ordered MgGe0.5Si0.5O3 in Cc, no. 9, +3% [100]/[010] shear strain by rigid-ion Morse (force field) -> σ_shear 0.853 GPa
N2 Nb1 Zr1 in P3m1, no. 156, +0.75% [1-100]/[0001] shear strain by CHGNet 0.3.0 (machine-learned potential) -> σ_shear 0.101 GPa